DFT results

[DFT-r2SCAN] amorphous InGaO_x (In/Ga = 1/5), O atom (bonded to 1 In and 2 Ga; to 1 In and 3 Ga without the defect; 2.69 Å from the defect) at an O vacancy holding one H (charge +1; as H on metal; the missing O was bonded to 3 Ga; nearest metals Ga at 2.0 Å, Ga at 2.1 Å, Ga at 2.2 Å, In at 3.5 Å and In at 3.7 Å) (remark: such values missed their lab check; a learned potential made the glass): ¹⁷O C_Q = 5.70 MHz, asymmetry ηQ of the quadrupole coupling tensor = 0.42
[LAK on r²SCAN geometries] amorphous In-Ga oxide (In:Ga = 1:2), O atom (bonded to 3 Ga; 2.86 Å from the defect) at an O vacancy (charge +2; the missing O was bonded to 2 Ga; nearest metals Ga at 2.2 Å, Ga at 2.7 Å, Ga at 2.9 Å, In at 3.4 Å and In at 3.5 Å) (remark: such values missed their lab check; a learned potential made the glass): ¹⁷O C_Q = 6.13 MHz
[r²SCAN with semicore states] amorphous In-Ga-Zn oxide (In:Ga:Zn = 2:1:2), O atom (bonded to 1 In and 2 Zn at 1.94 to 2.07 Å), defect-free, quenched sample 5 (remark: such values missed their lab check; a learned potential made the glass): ¹⁷O C_Q = -2.18 MHz
[r²SCAN with semicore states] a-InGaZnO (In:Ga:Zn = 1:4:1), O atom (bonded to 1 In and 2 Ga at 1.87 to 2.12 Å), defect-free, quenched sample 6 (remark: such values missed their lab check; a learned potential made the glass): ¹⁷O C_Q = 4.79 MHz
[DFT-r2SCAN] amorphous In-Ga-Zn oxide (In:Ga:Zn = 1:3:2), O atom (bonded to 1 In and 2 Ga; 3.04 Å from the defect) at an O vacancy holding one H (charge +1; as H on metal; the missing O was bonded to 2 In and 1 Ga; nearest metals In at 1.9 Å, In at 2.1 Å, Ga at 2.8 Å, Zn at 3.3 Å and Ga at 3.4 Å) (remark: such values missed their lab check; a learned potential made the glass): ¹⁷O C_Q = 5.73 MHz, asymmetry ηQ of the quadrupole coupling tensor = 0.36
[DFT-r2SCAN] amorphous GaZnO_x (Ga/Zn = 2/1), O atom (bonded to 2 Ga and 1 Zn; 3.02 Å from the defect) at an O vacancy (charge +2; the missing O was bonded to 2 Ga and 2 Zn; nearest metals Ga at 2.2 Å, Zn at 2.4 Å, Ga at 2.4 Å, Zn at 2.7 Å and Zn at 2.8 Å) (remark: such values missed their lab check; a learned potential made the glass): ¹⁷O C_Q = 5.31 MHz, asymmetry ηQ of the quadrupole coupling tensor = 0.32
[DFT-r2SCAN] amorphous In-Ga-Zn oxide (In:Ga:Zn = 1:3:6), O atom (of a hydroxyl; neighbours Ga at 1.87 Å (which has 5 O), Zn at 2.05 Å (4 O); H at 1.022 Å; 1.02 Å from the defect) at interstitial H (charge +1; as a hydroxyl; nearest metals Ga at 2.4 Å, Ga at 2.5 Å, Zn at 2.6 Å, Zn at 2.7 Å and Ga at 2.9 Å) (remark: such values missed their lab check; a learned potential made the glass): ¹⁷O C_Q = 5.07 MHz, asymmetry ηQ of the quadrupole coupling tensor = 0.41
[HSE06 on r²SCAN geometries] amorphous InGaO_x (In/Ga = 2/1), O atom (bonded to 3 In; 3.65 Å from the defect) at an O vacancy (charge 0; the missing O was bonded to 2 In and 1 Ga; nearest metals In at 1.7 Å, Ga at 1.9 Å, In at 2.4 Å, In at 3.4 Å and In at 3.4 Å) (remark: such values missed their lab check; a learned potential made the glass; it may ionize in a larger cell): ¹⁷O C_Q = 5.64 MHz
[LAK on r²SCAN geometries] a-InGaZnO (In:Ga:Zn = 1:1:2), O atom (bonded to 1 Ga and 3 Zn at 1.83 to 2.05 Å), defect-free, quenched sample 7 (remark: such values missed their lab check; a learned potential made the glass): ¹⁷O C_Q = -1.80 MHz
[HSE06 on r²SCAN geometries] low-density a-InGaZnO4 model with ρ = 5.53 g·cm⁻³, O atom (bonded to 1 In, 1 Ga and 2 Zn; 3.31 Å from the defect) at an O vacancy holding two H (charge 0; as two H on metals; the missing O was bonded to 3 In and 1 Ga; nearest metals Ga at 1.9 Å, In at 2.3 Å, In at 2.4 Å, In at 2.8 Å and Zn at 3.3 Å) (remark: such values missed their lab check; a learned potential made the glass; includes a lasting rearrangement of the glass): ¹⁷O C_Q = 3.76 MHz
[r²SCAN with semicore states] amorphous GaZnO_x (Ga/Zn = 1/1), O atom (bonded to 2 Ga and 1 Zn at 1.85 to 1.99 Å), defect-free, quenched sample 5 (remark: such values missed their lab check; a learned potential made the glass): ¹⁷O C_Q = 5.07 MHz
[r²SCAN with semicore states] amorphous Ga2O3 (a-Ga2O3), O atom (bonded to 3 Ga at 1.87 to 1.90 Å), defect-free, quenched sample 7 (remark: such values missed their lab check; a learned potential made the glass): ¹⁷O C_Q = 6.52 MHz
[DFT-r2SCAN] amorphous GaZnO_x (Ga/Zn = 1/2), O atom (bonded to 1 Ga and 3 Zn; 3.08 Å from the defect) at an O vacancy holding one H (charge +1; as H on metal; the missing O was bonded to 4 Zn; nearest metals Zn at 1.7 Å, Zn at 2.0 Å, Zn at 2.2 Å, Zn at 2.7 Å and Zn at 3.2 Å) (remark: such values missed their lab check; a learned potential made the glass): ¹⁷O C_Q = 1.84 MHz, asymmetry ηQ of the quadrupole coupling tensor = 0.42
[HSE06 on r²SCAN geometries] a-InGaZnO (In:Ga:Zn = 3:1:1), O atom (bonded to 1 In and 2 Ga; 3.29 Å from the defect) at an O vacancy holding two H (charge 0; as two H on metals; the missing O was bonded to 2 In and 1 Ga; nearest metals In at 1.8 Å, Ga at 2.0 Å, In at 2.9 Å, Zn at 3.1 Å and In at 3.3 Å) (remark: such values missed their lab check; a learned potential made the glass; includes a lasting rearrangement of the glass): ¹⁷O C_Q = 5.07 MHz
[DFT-r2SCAN] amorphous InZnO_x (In/Zn = 2/1), O atom (bonded to 3 In and 1 Zn; 3.02 Å from the defect) at an O vacancy with one H 3.7 Å away (charge -1; as H on metal; the missing O was bonded to 1 In and 2 Zn; the metals nearest to the vacant site are Zn at 1.7 Å, In at 1.8 Å, Zn at 1.8 Å, Zn at 3.0 Å and In at 3.4 Å) (remark: such values missed their lab check; a learned potential made the glass; it may ionize in a larger cell; metals trap two of the electrons, and in HSE06 such forms are almost never as stable as charge +1): ¹⁷O C_Q = 2.41 MHz, asymmetry ηQ of the quadrupole coupling tensor = 0.79
[HSE06 on r²SCAN geometries] a-InGaZnO (In:Ga:Zn = 2:3:1), O atom (bonded to 1 In, 1 Ga and 1 Zn; 3.39 Å from the defect) at an O vacancy with one H 3.0 Å away (charge -1; as H on metal; the missing O was bonded to 2 Ga and 1 Zn; the metals nearest to the vacant site are Zn at 1.8 Å, In at 2.0 Å, In at 2.5 Å, Ga at 3.3 Å and Ga at 3.5 Å) (remark: such values missed their lab check; a learned potential made the glass; metals trap two of the electrons, and in HSE06 such forms are almost never as stable as charge +1; includes a lasting rearrangement of the glass): ¹⁷O C_Q = 5.15 MHz
[DFT-r2SCAN] amorphous In-Ga-Zn oxide (In:Ga:Zn = 3:2:1), O atom (bonded to 3 In; 3.04 Å from the defect) at an O vacancy holding one H (charge -1; as H on metal; the missing O was bonded to 2 In, 1 Ga and 1 Zn; nearest metals Ga at 2.1 Å, In at 2.1 Å, Zn at 2.5 Å, In at 2.5 Å and In at 3.6 Å) (remark: such values missed their lab check; a learned potential made the glass; metals trap two of the electrons, and in HSE06 such forms are almost never as stable as charge +1; includes a lasting rearrangement of the glass): ¹⁷O C_Q = 3.81 MHz, asymmetry ηQ of the quadrupole coupling tensor = 0.65
[DFT-r2SCAN] a-InGaZnO (In:Ga:Zn = 2:1:3), O atom (bonded to 2 In, 1 Ga and 1 Zn; to 1 In, 1 Ga and 1 Zn without the defect; 3.48 Å from the defect) at interstitial H (charge +1; as a hydroxyl; nearest metals Ga at 2.2 Å, Zn at 2.4 Å, Zn at 2.6 Å, Ga at 2.9 Å and In at 2.9 Å) (remark: such values missed their lab check; a learned potential made the glass): ¹⁷O C_Q = -3.95 MHz, asymmetry ηQ of the quadrupole coupling tensor = 0.48
[HSE06 on r²SCAN geometries] amorphous InZnO_x (In/Zn = 5/1), O atom (bonded to 2 In and 1 Zn; to 3 In and 1 Zn without the defect; 1.68 Å from the defect) at interstitial H (charge -1; as a hydroxyl; nearest metals Zn at 2.4 Å, In at 2.6 Å, In at 2.9 Å, In at 3.0 Å and In at 3.0 Å) (remark: such values missed their lab check; a learned potential made the glass; the structure isn't a minimum in HSE06; it may ionize in a larger cell; metals trap two of the electrons, and in HSE06 such forms are almost never as stable as charge +1; includes a lasting rearrangement of the glass): ¹⁷O C_Q = -3.19 MHz
[LAK on r²SCAN geometries] amorphous InZnO_x (In/Zn = 1/3), O atom (bonded to 3 In; 3.41 Å from the defect) at an O vacancy holding one H (charge -1; as H on metal; the missing O was bonded to 3 In and 1 Zn; nearest metals In at 1.6 Å, In at 2.0 Å, Zn at 2.3 Å, In at 2.7 Å and In at 3.6 Å) (remark: such values missed their lab check; a learned potential made the glass; it may ionize in a larger cell; metals trap two of the electrons, and in HSE06 such forms are almost never as stable as charge +1): ¹⁷O C_Q = 4.20 MHz
[LAK on r²SCAN geometries] a-InGaZnO (In:Ga:Zn = 3:1:2), O atom (bonded to 3 In and 1 Zn; 2.82 Å from the defect) at an O vacancy holding one H (charge +1; as H on metal; the missing O was bonded to 3 In and 1 Ga; nearest metals Ga at 1.9 Å, In at 2.2 Å, In at 2.3 Å, In at 2.7 Å and Zn at 3.0 Å) (remark: such values missed their lab check; a learned potential made the glass): ¹⁷O C_Q = -2.26 MHz
[LAK on r²SCAN geometries] amorphous In-Ga oxide (In:Ga = 1:1), O atom (bonded to 1 In and 2 Ga; 3.50 Å from the defect) at interstitial H (charge +1; as a hydroxyl; nearest metals Ga at 2.4 Å, Ga at 2.7 Å, In at 2.8 Å, In at 2.8 Å and In at 2.8 Å) (remark: such values missed their lab check; a learned potential made the glass): ¹⁷O C_Q = 4.80 MHz
[DFT-r2SCAN] amorphous GaZnO_x (Ga/Zn = 5/1), O atom (bonded to 2 Ga and 1 Zn; 3.90 Å from the defect) at interstitial H (charge -1; as a hydroxyl; nearest metals Ga at 2.3 Å, Zn at 2.4 Å, Ga at 2.6 Å, Ga at 3.1 Å and Zn at 3.2 Å) (remark: such values missed their lab check; a learned potential made the glass; metals trap two of the electrons): ¹⁷O C_Q = 5.37 MHz, asymmetry ηQ of the quadrupole coupling tensor = 0.25
[LAK on r²SCAN geometries] amorphous In-Ga-Zn oxide (In:Ga:Zn = 1:2:1), O atom (bonded to 1 In, 1 Ga and 1 Zn; 3.29 Å from the defect) at interstitial H (charge +1; as a hydroxyl; nearest metals Ga at 2.3 Å, In at 2.6 Å, Ga at 2.8 Å, Ga at 2.8 Å and Ga at 2.9 Å) (remark: such values missed their lab check; a learned potential made the glass): ¹⁷O C_Q = 4.87 MHz
[HSE06 on r²SCAN geometries] a-InGaZnO (In:Ga:Zn = 5:1:3), O atom (bonded to 2 In and 2 Zn; 3.09 Å from the defect) at an O vacancy holding one H (charge -1; as H on metal; the missing O was bonded to 1 In, 1 Ga and 1 Zn; nearest metals Zn at 1.5 Å, In at 2.1 Å, Ga at 2.5 Å, Zn at 3.3 Å and Zn at 3.4 Å) (remark: such values missed their lab check; a learned potential made the glass; it may ionize in a larger cell; metals trap two of the electrons, and in HSE06 such forms are almost never as stable as charge +1): ¹⁷O C_Q = -0.87 MHz